First-principles data

crystal  system  functional  remark  result
amorphous hydrogenated silicon with 10 at.% hydrogen content (simulated as H12Si108)  one Ne atom, in the bottleneck ring (9 Si) of one supercell, centered 2.25 Å from the nearest atom of the undistorted network, nearest contact 2.47 Å (Ne–Si)  r2SCAN on r2SCAN+rVV10 geometries  not checked against measurements; a learned potential made the glass  permeation barrier (highest point on the lowest-barrier path through the glass, relative to the free gas) 2.75 eV; activation energy for diffusion, from the most stable site to the top of the easiest path through the glass 2.71 eV
densified SiO2 glass  one N2 molecule, at the migration bottleneck of one glass model, inside a ring with 8 Si and 8 O members, centred 1.95 Å from the nearest atom before gas insertion, tightest contact 2.39 Å from guest N to host O  r2SCAN on r2SCAN+rVV10 geometries  not checked against measurements; the glass is a bond-switching model  permeation barrier (highest point on the lowest-barrier path through the glass, relative to the free gas) 1.56 eV; activation energy for diffusion, from the most stable site to the top of the easiest path through the glass 1.58 eV
amorphous organosilica (SiCOH) with a quarter of its siloxane linkages replaced by Si-CH2-Si (represented by Si32C16O48H32)  one H2 molecule  PBE0-D3(BJ) on r2SCAN+rVV10 geometries  not checked against measurements; the glass is a bond-switching model; in some cells the top is approximate, as no saddle converged  median of E_TS − E_gas for permeation over 5 cells (TS: highest point of the easiest path through the glass, gas: free-gas reference state) 0.21 eV; median percolation barrier for diffusion through 5 glass cells, each measured from its deepest site 0.36 eV
a-SiN:H with 20 at.% H (Si44N62H26 model)  one NO molecule  r2SCAN+rVV10  not checked against measurements; the glass is a bond-switching model; the search can miss sites where the gas takes an electron or reacts; for the intact gas, which may also react with the glass; in some cells the gas is partly an ion, which semilocal DFT favours, or the gas reacts beyond the saddle, or some of the gas's spin passes to the glass  median of E_TS − E_gas for permeation over 5 cells (TS: highest point of the easiest path through the glass, gas: free-gas reference state) 1.83 eV; ZPVE-corrected permeation energy barrier (top of the easiest percolation path through the glass, free gas taken as zero, median over 5 cells) 1.90 eV
hydrogenated amorphous silicon carbonitride (a-SiCN:H, 21 at.% H, Si46N32C26H28 cell)  one HCl molecule, bottleneck site of one cell, centred 1.77 Å from the nearest atom of the original gas-free glass, encircled by 11 Si, 5 C and 6 N ring atoms, nearest contact hydrogen to hydrogen at 1.42 Å  PBE0-D3(BJ) on r2SCAN+rVV10 geometries  not checked against measurements; the glass is a bond-switching model; for the intact gas, which may also react with the glass  permeation barrier (highest point on the lowest-barrier path through the glass, relative to the free gas) 0.74 eV
porous organosilicate glass (SiCOH) with two methyl groups to three Si (modelled as Si27C18O45H54)  one NH3 molecule, at one cell's bottleneck, centred 1.75 Å from the nearest atom of the undisturbed glass, closest contact H to H 2.25 Å  r2SCAN on r2SCAN+rVV10 geometries  not checked against measurements; the glass is a bond-switching model; one of the path's saddles is unconfirmed, so the barrier may be too low  permeation barrier (highest point on the lowest-barrier path through the glass, relative to the free gas) -0.02 eV; activation energy for diffusion, from the most stable site to the top of the easiest path through the glass 0.18 eV
F-doped silicon oxide (SiOF) with 7 at.% F (amorphous Si36F8O68 model)  one Ar atom  r2SCAN+rVV10  not checked against measurements; the glass is a bond-switching model  median of E_TS − E_gas for permeation over 5 cells (TS: highest point of the easiest path through the glass, gas: free-gas reference state) 0.64 eV; ZPVE-corrected permeation energy barrier (top of the easiest percolation path through the glass, free gas taken as zero, median over 5 cells) 0.66 eV; median percolation barrier for diffusion through 5 glass cells, each measured from its deepest site 0.90 eV; activation energy for diffusion with ZPE correction (peak of the most favourable route through the glass, measured from the lowest-energy site, median across 5 cells) 0.91 eV
non-crystalline Si3N4  one Ar atom, bottleneck site of one supercell, within a ring formed by 6 Si and 6 N atoms, centred 1.3 Å from the closest atom of the undistorted network, shortest contact Ar···Si = 2.24 Å  rev-vdW-DF2 on r2SCAN+rVV10 geometries  not checked against measurements; a learned potential made the glass; bonds of the glass change; a lower path may be missing  permeation barrier (highest point on the lowest-barrier path through the glass, relative to the free gas) 7.70 eV; activation energy for diffusion, from the most stable site to the top of the easiest path through the glass 5.31 eV
hydrogenated amorphous SiC with 42 atomic percent hydrogen (simulated as Si40C44H60)  one He atom, single-cell bottleneck, center-to-nearest-atom distance 1.83 Å in the pristine glass, closest approach 1.92 Å between He and H  PBE0-D3(BJ) on r2SCAN+rVV10 geometries  not checked against measurements; the glass is a bond-switching model  permeation barrier (highest point on the lowest-barrier path through the glass, relative to the free gas) 0.26 eV; activation energy for diffusion, from the most stable site to the top of the easiest path through the glass 0.27 eV
amorphous SiBCN network in which 8% of the atoms are hydrogen (simulation cell Si28B24N54C8H10)  one CH4 molecule, at one cell's bottleneck, in a ring of 5 Si, 3 B, 2 C and 6 N atoms, centred 1.58 Å from the nearest atom of the undisturbed glass, closest contact H to B 1.81 Å  r2SCAN+rVV10  not checked against measurements; the glass is a bond-switching model; for the intact gas, which may also react with the glass  permeation barrier (highest point on the lowest-barrier path through the glass, relative to the free gas) 1.66 eV; activation energy for diffusion, from the most stable site to the top of the easiest path through the glass 2.06 eV; ZPE correction to the activation energy of permeation 0.13 eV
organosilicate glass (SiCOH) with one methyl group to three Si (modelled as Si30C10O55H30)  one Kr atom, at one cell's bottleneck, in a ring of 12 Si and 12 O atoms, centred 1.58 Å from the nearest atom of the undisturbed glass, closest contact Kr to H 2.65 Å  r2SCAN+rVV10  not checked against measurements; the glass is a bond-switching model  permeation barrier (highest point on the lowest-barrier path through the glass, relative to the free gas) 0.63 eV; activation energy for diffusion, from the most stable site to the top of the easiest path through the glass 0.94 eV; ZPE correction to the activation energy of permeation 0.01 eV
P-doped amorphous SiO2 (PSG) with eight Si atoms for every P atom (simulation cell Si32P4O74)  one Kr atom, at the migration bottleneck of one glass model, inside a ring with 9 Si and 9 O members, centred 1.37 Å from the nearest atom before gas insertion, tightest contact 2.73 Å from guest Kr to host O  r2SCAN on r2SCAN+rVV10 geometries  not checked against measurements; the glass is a bond-switching model  permeation barrier (highest point on the lowest-barrier path through the glass, relative to the free gas) 1.82 eV; activation energy for diffusion, from the most stable site to the top of the easiest path through the glass 1.87 eV
SiO2 (amorphous, Si:OH = 6:1, model formula Si36O75H6)  one Ar atom, at the migration bottleneck of one model cell, inside a ring containing 11 Si and 11 O, centre 1.51 Å from the nearest atom of the guest-free glass, minimum guest–host distance 2.49 Å (Ar–H)  r2SCAN+rVV10  not checked against measurements; the glass is a bond-switching model  permeation barrier (highest point on the lowest-barrier path through the glass, relative to the free gas) 1.37 eV; activation energy for diffusion, from the most stable site to the top of the easiest path through the glass 1.62 eV; ZPE correction to the activation energy of permeation 0.02 eV
non-crystalline Si2N2O  one He atom, at the bottleneck of one simulation cell, within a ring of 6 Si, 5 N and 1 O, centered 1.97 Å from the nearest atom of the unperturbed glass, shortest contact He···O 2.09 Å  rev-vdW-DF2 on r2SCAN+rVV10 geometries  not checked against measurements; a learned potential made the glass  permeation barrier (highest point on the lowest-barrier path through the glass, relative to the free gas) 0.82 eV; activation energy for diffusion, from the most stable site to the top of the easiest path through the glass 0.89 eV
silicon oxycarbide (amorphous, 9 at% C, 0 at% H, model formula Si42C10O64)  one NH3 molecule, at the migration bottleneck of one glass model, inside a ring with 9 Si and 9 O members, centred 2.38 Å from the nearest atom before gas insertion, tightest contact 2.22 Å from guest H to host O  PBE0-D3(BJ) on r2SCAN+rVV10 geometries  not checked against measurements; the glass is a bond-switching model; for the intact gas, which may also react with the glass  permeation barrier (highest point on the lowest-barrier path through the glass, relative to the free gas) 0.26 eV; activation energy for diffusion, from the most stable site to the top of the easiest path through the glass 1.53 eV
a-C:H with a hydrogen content of 36 at.% (simulation cell C96H54)  one He atom, one simulation cell's bottleneck, ring of 26 C atoms, centered 1.47 Å from the closest atom of the pristine glass, closest contact He···H = 1.81 Å  r2SCAN on r2SCAN+rVV10 geometries  not checked against measurements; the glass is a bond-switching model  permeation barrier (highest point on the lowest-barrier path through the glass, relative to the free gas) 0.58 eV; activation energy for diffusion, from the most stable site to the top of the easiest path through the glass 0.57 eV
non-crystalline Si4O5N2  one N2 molecule, in one cell's bottleneck window, ringed by 6 Si, 3 N and 3 O, centered 1.89 Å from the nearest glass atom before guest insertion, minimum guest–host separation 2.50 Å (N–O)  r2SCAN on r2SCAN+rVV10 geometries  not checked against measurements; a learned potential made the glass  permeation barrier (highest point on the lowest-barrier path through the glass, relative to the free gas) 1.73 eV; activation energy for diffusion, from the most stable site to the top of the easiest path through the glass 1.77 eV
amorphous SiOCN network in which 11% of the atoms are hydrogen (simulation cell Si40O40N18C10H14)  one NH3 molecule  PBE0-D3(BJ) on r2SCAN+rVV10 geometries  not checked against measurements; the glass is a bond-switching model  median of E_TS − E_gas for permeation over 5 cells (TS: highest point of the easiest path through the glass, gas: free-gas reference state) 0.37 eV; median percolation barrier for diffusion through 5 glass cells, each measured from its deepest site 1.17 eV
non-crystalline HfO2  one He atom, at the migration bottleneck of one glass model, inside a ring with 4 Hf and 4 O members, centred 1.89 Å from the nearest atom before gas insertion, tightest contact 2.09 Å from guest He to host O  PBE0-D3(BJ) on r2SCAN+rVV10 geometries  not checked against measurements; a learned potential made the glass; the top is approximate, as no saddle converged  permeation barrier (highest point on the lowest-barrier path through the glass, relative to the free gas) 1.43 eV; activation energy for diffusion, from the most stable site to the top of the easiest path through the glass 1.36 eV
hydrogenated amorphous silicon carbonitride (a-SiCN:H, 39 at.% H, Si36N22C28H54 cell)  one CH4 molecule, single-cell bottleneck, center-to-nearest-atom distance 1.97 Å in the pristine glass, closest gas–glass approach 1.70 Å between H and H  r2SCAN on r2SCAN+rVV10 geometries  not checked against measurements; the glass is a bond-switching model  permeation barrier (highest point on the lowest-barrier path through the glass, relative to the free gas) 0.96 eV; activation energy for diffusion, from the most stable site to the top of the easiest path through the glass 0.91 eV
non-crystalline Al2SiO5  one N2 molecule, at the bottleneck of one simulation cell, within a ring of 4 Al, 2 Si and 6 O, centered 1.57 Å from the nearest atom of the unperturbed glass, shortest contact N···O 2.40 Å  r2SCAN+rVV10  not checked against measurements; a learned potential made the glass; bonds of the glass change; a lower path may be missing  permeation barrier (highest point on the lowest-barrier path through the glass, relative to the free gas) 3.09 eV; activation energy for diffusion, from the most stable site to the top of the easiest path through the glass 3.01 eV; ZPE correction to the activation energy of permeation 0.06 eV
borophosphosilicate glass with three B and two P to 14 Si (modelled as Si28B6P4O75)  one NH3 molecule  r2SCAN+rVV10  not checked against measurements; the glass is a bond-switching model; in some cells a lower path may be missing, or the barrier is only a lower bound for its path  median of E_TS − E_gas for permeation over 5 cells (TS: highest point of the easiest path through the glass, gas: free-gas reference state) 0.36 eV; ZPVE-corrected permeation energy barrier (top of the easiest percolation path through the glass, free gas taken as zero, median over 5 cells) 0.47 eV
amorphous Si44O66 cell representing SiOₓ at x = 1.5  one H2 molecule, at the migration bottleneck of one glass model, inside a ring with 6 Si and 6 O members, centred 2.23 Å from the nearest atom before gas insertion, tightest contact 2.46 Å from guest H to host O  r2SCAN+rVV10  not checked against measurements; the glass is a bond-switching model  permeation barrier (highest point on the lowest-barrier path through the glass, relative to the free gas) 0.29 eV; activation energy for diffusion, from the most stable site to the top of the easiest path through the glass 0.44 eV; ZPE correction to the activation energy of permeation 0.11 eV
a-BN with sp² hybridization  one He atom, at the migration bottleneck of one glass model, inside a ring with 7 B and 7 N members, centred 1.7 Å from the nearest atom before gas insertion, tightest contact 2.19 Å from guest He to host N  r2SCAN on r2SCAN+rVV10 geometries  not checked against measurements; the glass is a bond-switching model  permeation barrier (highest point on the lowest-barrier path through the glass, relative to the free gas) 1.11 eV; activation energy for diffusion, from the most stable site to the top of the easiest path through the glass 1.12 eV
non-crystalline Al2O3  one He atom, at the migration bottleneck of one glass model, inside a ring with 4 Al and 4 O members, centred 1.82 Å from the nearest atom before gas insertion, tightest contact 1.96 Å from guest He to host O  PBE0-D3(BJ) on r2SCAN+rVV10 geometries  not checked against measurements; a learned potential made the glass  permeation barrier (highest point on the lowest-barrier path through the glass, relative to the free gas) 1.94 eV; activation energy for diffusion, from the most stable site to the top of the easiest path through the glass 1.89 eV